DFT results

Crystal & System & Theory & Remark & Result \\
\hline
ZrO$_2$:Sn (Pca2₁, Sn on 6.25% of cation sites) & (001) film, ε$_{xx}$ = ε$_{yy}$ = -2%, single SQS cell (Zr$_{30}$Sn$_2$O$_{64}$) & PBEsol & not checked against measurements & mean static permittivity (at fixed strain) 24.2; static permittivity normal to the film (at fixed strain) 26.5; mean optical permittivity 5.51; static permittivity along the long axis a (at fixed strain) 20.8; static permittivity along b (at fixed strain) 25.3; static permittivity along the polar axis c (at fixed strain) 26.5 \\
(Ba, W) co-doped monoclinic Hf$_{0.5}$Zr$_{0.5}$O$_2$ (P21/c) with 3.12% Ba and 3.12% W on the cation sites & zero stress, one Hf$_{15}$Zr$_{15}$BaWO$_{64}$ special quasirandom structure (SQS) & PBEsol & - & mean static permittivity (at fixed strain) 20.9; lowest principal static permittivity (at fixed strain) 17.0; middle principal static permittivity (at fixed strain) 21.9; highest principal static permittivity (at fixed strain) 23.9 \\
(Y, V) co-doped monoclinic HfO$_2$ (P21/c) with 3.12% Y and 3.12% V on the cation sites & zero stress, one Hf$_{30}$YVO$_{64}$ special quasirandom structure (SQS) & HSE06 & - & mean static permittivity (at fixed strain) 18.5; lowest principal static permittivity (at fixed strain) 14.9; middle principal static permittivity (at fixed strain) 19.1; highest principal static permittivity (at fixed strain) 21.6 \\
tetragonal P42/nmc phase of ZrO$_2$ in which cerium replaces 12.5% of the cations and fills consecutive cation planes normal to the polar phase's a axis one at a time & unstrained Zr$_{28}$Ce$_4$O$_{64}$ supercell & r²SCAN & the same calculation in r2SCAN+rVV10 missed its lab check & mean static permittivity (at fixed strain) 61.0; lowest principal static permittivity (at fixed strain) 20.0; middle principal static permittivity (at fixed strain) 80.7; highest principal static permittivity (at fixed strain) 82.3 \\
perovskite SrZrO$_3$:Sc,F (1 Sc_Zr + 1 F_O per 8 f.u.) & lowest-energy configuration found, zero stress, space group P1, pseudocubic axes a ≤ b ≤ c, single-domain response at 0 K and constant strain & r2SCAN+rVV10 with PBEsol's Born charges and ε∞ & this method missed its lab check; the cell is polar, so this may be a frozen ferroelectric's response & mean static permittivity 30.6; static permittivity along a 29.8; static permittivity along b 29.7; static permittivity along c 32.3 \\
polar orthorhombic (Pca21) HfO$_2$ with Y on 6.25% of the cation sites and V on 6.25% of the cation sites & zero stress, one Hf$_{28}$Y$_2$V$_2$O$_{64}$ special quasirandom structure (SQS) & LDA & - & mean static permittivity (at fixed strain) 26.9; static permittivity along the long axis a (at fixed strain) 26.8; static permittivity along b (at fixed strain) 27.1; static permittivity along the polar axis c (at fixed strain) 26.8 \\
P42/nmc Hf$_{0.5}$Zr$_{0.5}$O$_2$ containing 6.25 cation% La, 6.25 cation% Y and compensating vacancies on 3.12% of O sites & zero stress, one Hf$_{14}$Zr$_{14}$La$_2$Y$_2$O$_{62}$ special quasirandom structure (SQS) & r2SCAN+rVV10 & this method missed its lab check & mean static permittivity (at fixed strain) 38.2; lowest principal static permittivity (at fixed strain) 25.5; middle principal static permittivity (at fixed strain) 42.0; highest principal static permittivity (at fixed strain) 47.2 \\
tetragonal (P42/nmc) Hf0.5Zr0.5O2 with C on 1.56% of the anion sites and compensating vacancies on 1.56% of the O sites & stress-free, one quasi-random Hf16Zr16CO62 cell & HSE06 & the same calculation in r2SCAN+rVV10 missed its lab check; the tetragonal cell is distorted, and is tetragonal only on average; the cell is held, and may deform if free & mean static permittivity (at fixed strain) 59.8; lowest principal static permittivity (at fixed strain) 19.5; middle principal static permittivity (at fixed strain) 50.9; highest principal static permittivity (at fixed strain) 108.9 \\